Computed values

We ran r2SCAN on HSE06 geometries on the Ca$_\text{Al}$-Ti$_\text{Al}$ associate in wurtzite aluminum nitride (charge +1, spin 1/2, about C1 symmetry, nucleus: Al with 4 N at 1.86 to 1.94 Å, 1.94 Å from the atom with the most spin) (remark: the isotropic part lacks core polarization) and found that its isotropic hyperfine parameter a for ²⁷Al is -20.6 MHz and its ²⁷Al anisotropic hyperfine constant b (A∥ = a + 2b) is 0.68 MHz.
When Rh$_\text{i}$ in corundum (aluminum oxide) (charge +1, spin 1, about S6 symmetry, nucleus: Al with 6 O at 1.82 to 2.09 Å and 1 Rh at 2.24 Å, 2.24 Å from the atom with the most spin, mean of 2 alike) is calculated with HSE06 (remark: the isotropic part lacks core polarization), the isotropic hyperfine parameter a for ²⁷Al is -16.2 MHz and the ²⁷Al anisotropic hyperfine constant b (A∥ = a + 2b) is 0.73 MHz.